Computed values

Q: What does HSE12 give for the (1 1 0) face of WTiO4 (I41md, No. 109) (7.1 Å thick film) (remark: doubtful)?
A: The calculated band-gap energy is 0.42 eV.

Q: What does PBEsol give for the (001) surface of Ir8Al (I4/mmm) (5.8 Å film)?
A: The DOS within ~0.2 eV of E_F is 1.375 states/eV per atom.

Q: What does PBEsol give for P_Se in a sheet of TeSe2 (1/24 substitution)?
A: The work function φ is 5.45 eV.

Task: estimate the LDA result for Ni_Si in CoAl6Si2 (P31m, No. 157) (1/12 substitution).
Answer: DOS within ~0.4 eV of E_F 0.273 states/eV per atom

Task: estimate the MACE-MPA-0+D3(BJ) (machine-learned potential) result for Rb2MgFeH6 (P-3m1, No. 164).
Answer: bulk elastic modulus 27 GPa

Task: estimate the LDA result for neutral V_La (site 2 of 2) in La2PbSnO6 (R3, No. 146) (40-atom cell, chemical potentials of the pure elements) (remark: doubtful: it includes the strain energy of another functional's geometry).
Answer: ΔE_f 9.65 eV

Task: estimate the PET-OMat-S (machine-learned potential) result for RhPt3Sb8 (R-3, No. 148).
Answer: formation energy -0.43 eV/atom

Q: What does PBEsol give for the (0 1 0) face of RbO2F2 (C2/m, No. 12) (6.6 Å thick film)?
A: The specific surface energy is 0.07 J m⁻².

Task: estimate the LAK result for Mg6Pd2AlGa (Pmm2, No. 25).
Answer: DOS within ~0.4 eV of E_F 0.338 states/eV per atom

Q: What does PBEsol give for the (11-20) surface of YPtP (P-6m2) (6.1 Å film)?
A: The calculated band-gap energy is 0.00 eV.

Q: What does HSE03 give for LiZnCl3 (Cmc21, No. 36)?
A: The calculated band-gap energy is 5.64 eV.

Task: estimate the r²SCAN result for the (11-20) surface of K2Hg2AsSb (P3m1) (7.0 Å film).
Answer: specific surface energy 0.35 J m⁻²